With DFT-r2SCAN, we obtain for pyroxene-type BiGaO3 a longest Ga bond length in the first coordination shell of 1.868 Å.
Calculations on ordered Sc0.5Ga0.5N (#10) ((100) biaxial strain, ε = -1.2%) with DFT-HSE06 yield a longest Ga bond length in the first coordination shell of 2.219 Å and a strain along the (100) plane normal of 0.822 %.
Calculations on Ca2AuGa3 (Cm) with DFT-r2SCAN (remark: doubtful: two programs disagree under PBEsol) yield a longest Ga bond length in the first coordination shell of 3.323 Å.
With r2SCAN+D3(BJ), we obtain for GaIn3SSe3 (#8) (at 4 GPa) a longest Ga bond length in the first coordination shell of 2.588 Å and a dilatation ΔV/V of -9.648 %.
With DFT-r2SCAN, we obtain for ordered Al0.8Ga0.2N (#71) a longest Ga bond length in the first coordination shell of 2.080 Å.
With DFT-HSE06, we obtain for Al3GaP3Sb (#8) (at 4 GPa) a longest Ga bond length in the first coordination shell of 2.405 Å and a dilatation ΔV/V of -4.607 %.
Calculations on In2AlGaSe4 (P1) (+1.6% biaxial strain in the (001) plane) with DFT-PBEsol yield a longest Ga bond length in the first coordination shell of 2.459 Å and a strain along the (001) plane normal of -1.342 %.
Calculations on In2Ga3P2As3 (Imm2) (+1% biaxial strain in the (001) plane) with DFT-HSE06 yield a longest Ga bond length in the first coordination shell of 2.483 Å and a strain along the (001) plane normal of -0.929 %.
Calculations on AsGa3InSb3 (#8) (at 1.5 GPa) with DFT-r2SCAN yield a longest Ga bond length in the first coordination shell of 2.930 Å and a dilatation ΔV/V of -2.561 %.
With DFT-r2SCAN, we obtain for Ga2InPd3Rh3Zn3 (#35) (at 2 GPa) a longest Ga bond length in the first coordination shell of 3.099 Å and a dilatation ΔV/V of -1.114 %.